First-principles data

Task: estimate the DFT (LDA) result for cubic TlAgTiMg (space group F$\bar{4}$3m).
Answer: ΔE$_f$ 0.0 eV atom⁻¹

Task: estimate the DFT-r2SCAN result for K2TaNbO6 (space group P4/mmm) (remark: doubtful: it includes the strain energy of another functional's geometry).
Answer: ΔE$_f$ -2.9 eV atom⁻¹

Q: What does MACE-MPA-0 (machine-learned potential) give for Co2NiSi6 (space group Cmcm)?
A: The ΔE$_f$ is -0.5 eV atom⁻¹.

Q: What does DFT-r2SCAN give for Nb4VN5 (space group C2/m) (remark: not the ground state; doubtful: it includes the strain energy of another functional's geometry)?
A: The ΔE$_f$ is -1.1 eV atom⁻¹.